Crystal & Space group & Theory & Remark & Result \\
\hline
1L-LaOCl/1L-SnSe2 & - & HSE06 with r²SCAN's spin-orbit shift & - & computed band gap of SnSe2 1.45 eV; computed band gap of LaOCl 5.90 eV \\
CaWO4 (001) [I41/a] deposited on Ge2Sb2Te5 (0001) [P-3m1] & - & r²SCAN+rVV10 with HSE06 band edges & - & valence band offset of CaWO4 with respect to Ge2Sb2Te5 -3.73 eV; conduction band offset of CaWO4 with respect to Ge2Sb2Te5 1.52 eV \\
MnFeGa & Pnma & DFT (r2SCAN) & - & maximum local magnetic moment 3.38 μ_B; μ_0M_s 1.691 T; Fermi-level spin polarization magnitude 27 %; energy gain of the FM state over the most stable alternative spin configuration 96 meV per magnetic atom \\
BaS (100) [Fm-3m] deposited on La2Si2O7 (100) [P21/c] & - & r²SCAN+rVV10 & - & interfacial work of separation 0.477 J m⁻²; shortest nearest-neighbor distance across the interface 2.63 angstrom; interface dipole 0.972 eV \\
CaO (100) [Fm-3m] deposited on CaZnF4 (001) [I41/a] & - & r²SCAN+rVV10 with HSE06 band edges & - & valence band offset of CaO with respect to CaZnF4 4.24 eV; conduction band offset of CaO with respect to CaZnF4 1.72 eV \\
Fm-3m Al(110) on Pm-3n V3Si(110), fit 4 & - & r²SCAN+rVV10 & - & interfacial work of separation 4.46 J m⁻²; shortest nearest-neighbor distance across the interface 2.51 angstrom; Φ(Al) − Φ(V3Si) 0.0851 eV \\
NbTe4 (110) [P4/mcc] deposited on Ca3SiO (100) [Pnma] & - & r²SCAN+rVV10 & this method failed a lab check: work of separation & interfacial work of separation 1.53 J m⁻² \\
Ce (111)/Sr-terminated SrZrO3 (010) stack & - & r²SCAN+rVV10 & - & interfacial spacing d 2.80 angstrom \\
ZrTe2 (0001) [P-3m1]/CaO (100) [Fm-3m] & - & r²SCAN+rVV10 with HSE06 band edges & this method failed a lab check: a barrier's change between two metals on one substrate & n-type Schottky barrier 4.47 eV; p-type Schottky barrier 0.845 eV \\
R-3m LiRhO2(10-14) on P42/mnm SnO2(101) & - & r²SCAN+rVV10 with HSE06 band edges & - & valence band offset of LiRhO2 with respect to SnO2 1.47 eV; conduction band offset of LiRhO2 with respect to SnO2 2.00 eV \\
P6/mmm SrAg5(10-10) on C2/c SrSiO3(11-1) & - & r²SCAN+rVV10 & this method failed a lab check: work of separation & interfacial work of separation 0.776 J m⁻² \\
Zr2Se (100) [Pnnm]/CaIn2P2 (0001) [P63/mmc] & - & r²SCAN+rVV10 with HSE06 band edges & this method failed a lab check: a barrier's change between two metals on one substrate & n-type Schottky barrier 1.03 eV; p-type Schottky barrier 0.113 eV \\